DFT results

crystal	case	theory	remark	result
thermal ALD of Ru on Ru(0001) from RuF5, then chd	doses: 10 Pa for 2 s then 100 Pa for 10 s, with 5 s purges, chd: 1,3-cyclohexadiene	a mean-field microkinetic model on RPBE//rev-vdW-DF2 (worse than guessing on published processes)	this model missed its lab check; no growth of Ru; that may be false, as this functional puts deposition too far uphill	net number of Ru atoms deposited per unit area per cycle at 100 °C 0.00 atoms/nm²; net number of Ru atoms deposited per unit area per cycle at 200 °C 0.00 atoms/nm²; net number of Ru atoms deposited per unit area per cycle at 300 °C 0.00 atoms/nm²; net number of Ru atoms deposited per unit area per cycle at 400 °C 0.00 atoms/nm²
thermal ALD of RuSi on Ru/Si-terminated CsCl-type RuSi(110) from RuCl4, then SiH4	doses: 10 Pa for 2 s then 100 Pa for 10 s, with 5 s purges	a mean-field microkinetic model on RPBE//rev-vdW-DF2 (worse than guessing on published processes)	this model missed its lab check; growth from the precursor alone may be false; some by-products' volatility is assumed; self-limited growth, off the film's composition	net number of Ru atoms deposited per unit area per cycle at 100 °C 3.3 atoms/nm²; net number of Si atoms deposited per unit area per cycle at 100 °C 5.0 atoms/nm²